DFT results

In the lab, KMnCl3 (tetragonal perovskite) shows a density of 2.67 g/cm³ (flotation in toluene). We ran r²SCAN on KMnCl₃ (space group Pnma, no. 62) and found that its density is 2.72 g cm⁻³, its formation energy with respect to competing phases is -16 meV atom⁻¹ and its crystal binding energy relative to isolated atoms is 3.50 eV atom⁻¹.

We ran r²SCAN on CeNi₄B (space group P6/mmm, no. 191) and found that its density is 8.64 g cm⁻³, its crystal binding energy relative to isolated atoms is 5.22 eV atom⁻¹ and its density of states at the Fermi level is 0.79 per eV per atom.

When MgB2O(OH)6 (tetragonal, P42) is measured, the density is 2.28 g/cm³. When MgB₂O(OH)₆ (space group P4₂/n, no. 86) is calculated with r²SCAN+rVV10, the density is 2.36 g cm⁻³, the formation energy with respect to competing phases is -8 meV atom⁻¹ and the crystal binding energy relative to isolated atoms is 4.88 eV atom⁻¹.

When CoMnSe₂ (space group R3m, no. 160) is calculated with r²SCAN+rVV10, the density is 5.00 g cm⁻³, the formation energy with respect to competing phases is 45 meV atom⁻¹ and the crystal binding energy relative to isolated atoms is 4.04 eV atom⁻¹.

We ran r²SCAN on NaLiBi₂O₄ (space group C2, no. 5) and found that its density is 6.80 g cm⁻³, its formation energy with respect to competing phases is 55 meV atom⁻¹ and its crystal binding energy relative to isolated atoms is 3.81 eV atom⁻¹.

Experimentally, Pb2(SO4)F2 (C2/c) has a density of 6.96 g/cm³ (grandreefite, single crystal, calculated from X-ray cell). We ran r²SCAN on Pb₂(SO₄)F₂ (space group C2/c, no. 15) and found that its density is 6.98 g cm⁻³, its formation energy with respect to competing phases is -5 meV atom⁻¹ and its crystal binding energy relative to isolated atoms is 4.33 eV atom⁻¹.

When Pb(OH)₄ (space group I4₁, no. 80) is calculated with r²SCAN+rVV10, the density is 5.54 g cm⁻³, the formation energy with respect to competing phases is 53 meV atom⁻¹ and the crystal binding energy relative to isolated atoms is 3.65 eV atom⁻¹.

When Li3Ru2ZnP3 (space group P4/nmm) is calculated with r²SCAN, the density is 4.52 g cm⁻³, the formation energy with respect to competing phases is 32 meV atom⁻¹, the crystal binding energy relative to isolated atoms is 3.92 eV atom⁻¹ and the density of states at the Fermi level is 0.20 per eV per atom.

When SrNiO3 (space group Pm-3m) is calculated with r²SCAN+U, the density is 5.73 g cm⁻³, the formation energy with respect to competing phases is 130 meV atom⁻¹ and the density of states at the Fermi level is 0.48 per eV per atom.

We ran r²SCAN on CaSc₂S₄ (space group Pnma, no. 62) and found that its density is 2.95 g cm⁻³, its formation energy with respect to competing phases is -5 meV atom⁻¹ and its crystal binding energy relative to isolated atoms is 5.41 eV atom⁻¹.

As measured, VBr2 (P-3m1) has a density of 4.52 g/cm³ (298 K) and a cohesive energy of 3.81 eV per atom (heats of formation). We ran r²SCAN+rVV10 on VBr₂ (space group P3̄m1, no. 164) and found that its density is 4.64 g cm⁻³ and its crystal binding energy relative to isolated atoms is 3.91 eV atom⁻¹.

We ran r²SCAN on TlBiO₂ (space group P3₁, no. 144) and found that its density is 7.32 g cm⁻³ and its crystal binding energy relative to isolated atoms is 3.43 eV atom⁻¹.

We ran r²SCAN on SbCN₃ (space group R3̄c, no. 167) and found that its density is 6.04 g cm⁻³, its formation energy with respect to competing phases is 319 meV atom⁻¹ and its crystal binding energy relative to isolated atoms is 4.60 eV atom⁻¹.

When Rb6Fe2Ge5As7 (space group Cm) is calculated with r²SCAN, the density is 4.54 g cm⁻³, the formation energy with respect to competing phases is 85 meV atom⁻¹ and the crystal binding energy relative to isolated atoms is 3.00 eV atom⁻¹.

We ran r²SCAN on K8Sb (space group I4/mmm) and found that its density is 1.39 g cm⁻³, its formation energy with respect to competing phases is 98 meV atom⁻¹, its crystal binding energy relative to isolated atoms is 1.19 eV atom⁻¹ and its density of states at the Fermi level is 0.52 per eV per atom.

We ran r²SCAN on Li₁₀Mn₈Ni₉Ge₉ (space group Imm2, no. 44) and found that its density is 6.35 g cm⁻³, its formation energy with respect to competing phases is 5 meV atom⁻¹, its crystal binding energy relative to isolated atoms is 3.64 eV atom⁻¹ and its density of states at the Fermi level is 0.26 per eV per atom.

We ran r²SCAN on Li₆YAlO₆ (space group R3, no. 146) and found that its density is 3.14 g cm⁻³, its formation energy with respect to competing phases is 150 meV atom⁻¹ and its crystal binding energy relative to isolated atoms is 4.91 eV atom⁻¹.

We ran PBE on BeCo₂S₄ (space group Fd3̄m, no. 227) and found that its density is 4.16 g cm⁻³, its formation energy with respect to competing phases is 56 meV atom⁻¹ and its crystal binding energy relative to isolated atoms is 4.27 eV atom⁻¹.

We ran PBE on Heusler ScAg₂In and found that its density is 7.93 g cm⁻³, its formation energy with respect to competing phases is -47 meV atom⁻¹, its crystal binding energy relative to isolated atoms is 3.19 eV atom⁻¹ and its density of states at the Fermi level is 0.42 per eV per atom.

We ran r²SCAN on Rh₈Hg₃Zn₃Sn₂ (space group Pm3̄m, no. 221) and found that its density is 12.48 g cm⁻³, its crystal binding energy relative to isolated atoms is 3.74 eV atom⁻¹ and its density of states at the Fermi level is 0.40 per eV per atom.

We ran PBE on Na₃SbS₄ (space group Cmc2₁, no. 36) and found that its density is 2.75 g cm⁻³, its formation energy with respect to competing phases is 5 meV atom⁻¹ and its crystal binding energy relative to isolated atoms is 3.05 eV atom⁻¹.

We ran PBE on ErPt₂Si (space group R3̄m, no. 166) and found that its density is 13.93 g cm⁻³, its formation energy with respect to competing phases is 150 meV atom⁻¹ and its density of states at the Fermi level is 0.40 per eV per atom.

When Li₃CaMg₂N₃ (space group P6₃/mmc, no. 194) is calculated with r²SCAN, the density is 2.55 g cm⁻³, the formation energy with respect to competing phases is 59 meV atom⁻¹ and the crystal binding energy relative to isolated atoms is 3.45 eV atom⁻¹.

When CoO (Fm-3m) is measured, the density is 6.438 g/cm³ (298 K). We ran r²SCAN+U+rVV10 on wurtzite CoO and found that its density is 5.26 g cm⁻³ and its formation energy with respect to competing phases is 26 meV atom⁻¹.

When BeCo2O4 (space group Pnma) is calculated with r²SCAN+U, the density is 5.58 g cm⁻³ and the formation energy with respect to competing phases is 8 meV atom⁻¹.

When EuAu₄Si₂ (space group Cmmm, no. 65) is calculated with r²SCAN, the density is 12.53 g cm⁻³, the formation energy with respect to competing phases is -41 meV atom⁻¹, the crystal binding energy relative to isolated atoms is 4.06 eV atom⁻¹ and the density of states at the Fermi level is 0.46 per eV per atom.

When Ga(BH₄)Cl₂ (space group P2₁/m, no. 11) is calculated with r²SCAN+D4, the density is 1.96 g cm⁻³ and the formation energy with respect to competing phases is 51 meV atom⁻¹.

When La₂Rh₃B₂ (space group Cmcm, no. 63) (without spin polarization) is calculated with r²SCAN, the density is 8.33 g cm⁻³, the crystal binding energy relative to isolated atoms is 5.87 eV atom⁻¹ and the density of states at the Fermi level is 0.48 per eV per atom.

We ran r²SCAN+rVV10 on MnNb₂TeS₃ (space group Pc, no. 7) and found that its density is 5.65 g cm⁻³, its formation energy with respect to competing phases is 59 meV atom⁻¹ and its crystal binding energy relative to isolated atoms is 5.18 eV atom⁻¹.

We ran r²SCAN on MgBe3O4 (space group P-43m) and found that its density is 2.98 g cm⁻³ and its formation energy with respect to competing phases is 179 meV atom⁻¹.

When MgMnTe₂ (space group Pnnm, no. 58) is calculated with r²SCAN+rVV10, the density is 5.51 g cm⁻³, the formation energy with respect to competing phases is 31 meV atom⁻¹ and the crystal binding energy relative to isolated atoms is 3.33 eV atom⁻¹.

We ran r²SCAN+rVV10 on Ta₂NbS₂ (space group Aem2, no. 39) and found that its density is 9.43 g cm⁻³, its formation energy with respect to competing phases is 7 meV atom⁻¹, its crystal binding energy relative to isolated atoms is 6.83 eV atom⁻¹ and its density of states at the Fermi level is 0.08 per eV per atom.